Simulation summary

r²SCAN+rVV10 gives the reaction W-O + H2O → W-OH + H-O of one molecule with one W-O bond in a-WO<sub>3</sub> (in the final state of the reaction at W in 6-fold O coordination, cleaving a typical 1.83 Å bond to O that linked 2 W at an angle of 112°) (remark: a learned potential made the glass; its cells are open ones, with large voids; the attacked bond doesn't fully break) a net charge on the attacked W by Bader partitioning of 2.99 e, a partial charge (Bader) on the leaving O of -1.25 e, a Bader charge of the oxygen from the molecule of -1.14 e and a QTAIM charge of the transferred H atom of 0.67 e.